Simulation summary

ScIn2AlO6 (P-6m2) was studied in MACE-MPA-0 (machine-learned potential), where its isotropic shear modulus μ (Hill approximation) equals 68.87 GPa, its Young's modulus (Voigt–Reuss–Hill average) equals 180.6 GPa, its C11 equals 248.2 GPa, its C12 equals 142.3 GPa, its C13 equals 99.73 GPa and its C33 equals 257.1 GPa.
InGa3B2P6 (P-4m2) was studied in PET-OMAD-S (machine-learned potential), where its isotropic shear modulus μ (Hill approximation) equals 54.28 GPa, its Young's modulus (Voigt–Reuss–Hill average) equals 137.4 GPa, its C11 equals 177.3 GPa, its C12 equals 41.78 GPa, its C13 equals 67.46 GPa and its C33 equals 174.0 GPa.
BaCaBi2Sb2 (Cm) was studied in PET-OMAD-S (machine-learned potential), where its isotropic shear modulus μ (Hill approximation) equals 14.57 GPa and its Young's modulus (Voigt–Reuss–Hill average) equals 37.80 GPa.
Within PBE+U, magnesium titanium trioxide (MgTiO3) (Pm-3m) is found to have an isotropic shear modulus μ (Hill approximation) of 86.39 GPa, a Young's modulus (Voigt–Reuss–Hill average) of 223.5 GPa, a C11 of 328.3 GPa, a C12 of 106.1 GPa and a C44 of 72.94 GPa.